DFT results

- Tl4ZrSe4 (space group C2/m), sheet, 1 layer: rev-vdW-DF2 cleaving energy 0.41 J/m²
- BaSi (barium silicide) (space group Pnma), (010) slab, d_slab = 6.1 Å: MVS DOS within ~0.2 eV of EF 1.017 states/eV per atom
- NiPt intermetallic (space group P3m1), (112̄0) slab, d_slab = 8.0 Å: HSE06 hybrid DFT (remark: doubtful) work function φ 4.55 eV
- BeAgVO₄ (beryllium silver vanadium oxide) (space group I4̄), neutral Be-on-Ag antisite, periodic cell with 35 atoms: r2SCAN meta-GGA computed largest eigenvalue gap in the neighborhood of the Fermi level 2.082 eV, computed HOMO-LUMO gap 0.000 eV
- Na₃Ca₂TaO₆ (sodium calcium tantalum oxide) (space group Fddd), substitutional Cl on the O site (site 1 of 2), site fraction 1/12: DFT-LDA (remark: doubtful: differences from other cells or methods may come from unequal k-meshes, smearings or other settings) largest local magnetic moment (spin contribution) 0.494 μ_B
- Hf₄Cr₂CN₅ (space group P3̄m1), neutral C self-interstitial, 48-atom cell, chemical potentials of the pure elements: r2SCAN meta-GGA (remark: doubtful: it includes the strain energy of another functional's geometry) formation energy E_f 3.95 eV
- CsErS₂ (cesium erbium sulfide) (space group R3̄m), (112̄0) slab, d_slab = 8.1 Å: DFT (PBEsol) (remark: doubtful: the run may have ended in a false, metastable or unconverged electronic or spin state) electron affinity (EA) 4.08 eV
- As₂Se₃ (space group C2/m), substitutional Ta on the As site (6-fold site), site fraction 1/12: HSE06+D3(BJ) (remark: doubtful: it includes the strain energy of another functional's geometry) ΔE_sub -0.58 eV